Simulation summary

a-Zn0.7W0.2Ge0.1Ox; r2SCAN with HSE06's shift (remark: a learned potential made the glass); theoretical Tauc gap: 3.64 eV; refractive index at 633 nm: 1.966
a-Si0.64B0.2Ge0.16Ox; r2SCAN with HSE06's shift (remark: a learned potential made the glass); theoretical Tauc gap: 6.16 eV; refractive index at 633 nm: 1.485
a-Hf0.66Al0.29Zr0.05Ox; r2SCAN with HSE06's shift (remark: a learned potential made the glass); theoretical Tauc gap: 5.62 eV; refractive index at 633 nm: 2.011
a-Si0.39Al0.26B0.18Ge0.17Ox; r2SCAN with HSE06's shift (remark: a learned potential made the glass); theoretical Tauc gap: 5.91 eV; refractive index at 633 nm: 1.502
a-ZrLaOx (Zr:La = 83:17); r2SCAN with HSE06's shift (remark: a learned potential made the glass); theoretical Tauc gap: 5.17 eV; refractive index at 633 nm: 2.169
amorphous Ti90Si10 oxide; r2SCAN with HSE06's shift (remark: a learned potential made the glass); theoretical Tauc gap: 4.05 eV; refractive index at 633 nm: 2.349
amorphous Al69B31 oxide; r2SCAN with HSE06's shift (remark: a learned potential made the glass); theoretical Tauc gap: 6.30 eV; refractive index at 633 nm: 1.619
a-Ge–Sb–S (16 at.% Ge, 34 at.% Sb and 50 at.% S); r2SCAN with HSE06's shift (remark: a learned potential made the glass; this method failed a lab check: Tauc gap, between like materials); theoretical Tauc gap: 1.14 eV
a-Zn0.5Si0.3Ge0.1W0.1Ox; r2SCAN with HSE06's shift (remark: a learned potential made the glass); theoretical Tauc gap: 4.30 eV; refractive index at 633 nm: 1.790
amorphous Si57Al27Y16 oxynitride with 55% N; r2SCAN with HSE06's shift (remark: a learned potential made the glass); theoretical Tauc gap: 4.65 eV; refractive index at 633 nm: 1.918
a-Si-O-N (N/(N+O) = 0.6); r2SCAN with HSE06's shift (remark: a learned potential made the glass); theoretical Tauc gap: 4.59 eV; refractive index at 633 nm: 1.790
a-La0.5Si0.28Pb0.22Ox; r2SCAN with HSE06's shift (remark: a learned potential made the glass); theoretical Tauc gap: 3.74 eV; refractive index at 633 nm: 2.012
amorphous As26Ge24Sb20Te30; r2SCAN with HSE06's shift (remark: a learned potential made the glass; this method failed a lab check: Tauc gap, between like materials); theoretical Tauc gap: 0.402 eV
a-Ta0.73W0.27Ox; r2SCAN with HSE06's shift (remark: a learned potential made the glass); theoretical Tauc gap: 4.15 eV; refractive index at 633 nm: 2.063
a-Bi0.39Ta0.33Hf0.28Ox; r2SCAN with HSE06's shift (remark: a learned potential made the glass); theoretical Tauc gap: 4.03 eV; refractive index at 633 nm: 2.232
a-Si-Al-Ca-O-N (cation ratio Si:Al:Ca = 50:36:14, N/(N+O) = 0.5); r2SCAN with HSE06's shift (remark: a learned potential made the glass); theoretical Tauc gap: 4.89 eV; refractive index at 633 nm: 1.824
amorphous La50Ba25Zr25 oxide; r2SCAN with HSE06's shift (remark: a learned potential made the glass); theoretical Tauc gap: 4.98 eV; refractive index at 633 nm: 2.033
a-Hf-Si-O-N (cation ratio Hf:Si = 52:48, N/(N+O) = 0.5); r2SCAN with HSE06's shift (remark: a learned potential made the glass); theoretical Tauc gap: 3.73 eV; refractive index at 633 nm: 2.174
a-Ge0.42Ti0.27Nb0.19Hf0.12Ox; r2SCAN with HSE06's shift (remark: a learned potential made the glass); theoretical Tauc gap: 4.57 eV; refractive index at 633 nm: 1.981
a-B-Y-Al-O-N (cation ratio B:Y:Al = 50:32:18, N/(N+O) = 0.2); r2SCAN with HSE06's shift (remark: a learned potential made the glass); theoretical Tauc gap: 4.93 eV; refractive index at 633 nm: 1.823
amorphous Ge31Te50Se19; r2SCAN with HSE06's shift (remark: a learned potential made the glass; this method failed a lab check: Tauc gap, between like materials); theoretical Tauc gap: 0.742 eV
amorphous Sb39Ge21Te40; r2SCAN with HSE06's shift (remark: a learned potential made the glass; this method failed a lab check: Tauc gap, between like materials); theoretical Tauc gap: 0.314 eV
amorphous B37Na25Si22Ge16 oxide; r2SCAN with HSE06's shift (remark: a learned potential made the glass); theoretical Tauc gap: 5.61 eV; refractive index at 633 nm: 1.517
a-Si-Mg-O-N (cation ratio Si:Mg = 54:46, N/(N+O) = 0.38); r2SCAN with HSE06's shift (remark: a learned potential made the glass); theoretical Tauc gap: 5.13 eV; refractive index at 633 nm: 1.767
amorphous titanium silicon tellurium oxide (Si/(Ti+Si+Te) = 0.1, Te/(Ti+Si+Te) = 0.05); r2SCAN with HSE06's shift (remark: a learned potential made the glass); theoretical Tauc gap: 4.06 eV; refractive index at 633 nm: 2.309
a-Ge–Sb–Se (15 at.% Ge, 51 at.% Sb and 34 at.% Se); r2SCAN with HSE06's shift (remark: a learned potential made the glass; this method failed a lab check: Tauc gap, between like materials); theoretical Tauc gap: 0.319 eV
a-Si-Ca-O-N (cation ratio Si:Ca = 94:6, N/(N+O) = 0.94); r2SCAN with HSE06's shift (remark: a learned potential made the glass); theoretical Tauc gap: 4.54 eV; refractive index at 633 nm: 2.004
a-TiBiOx (Ti:Bi = 85:15); r2SCAN with HSE06's shift (remark: a learned potential made the glass); theoretical Tauc gap: 3.80 eV; refractive index at 633 nm: 2.442
a-Si0.53B0.19Na0.18Zr0.1Ox; r2SCAN with HSE06's shift (remark: a learned potential made the glass); theoretical Tauc gap: 6.26 eV; refractive index at 633 nm: 1.541
a-Zn0.68W0.2Hf0.12Ox; r2SCAN with HSE06's shift (remark: a learned potential made the glass); theoretical Tauc gap: 3.90 eV; refractive index at 633 nm: 2.027
amorphous Ge35Si20Sb15Te30; r2SCAN with HSE06's shift (remark: a learned potential made the glass; this method failed a lab check: Tauc gap, between like materials); theoretical Tauc gap: 0.279 eV
a-Al0.59B0.34Zr0.07Ox; r2SCAN with HSE06's shift (remark: a learned potential made the glass); theoretical Tauc gap: 5.59 eV; refractive index at 633 nm: 1.677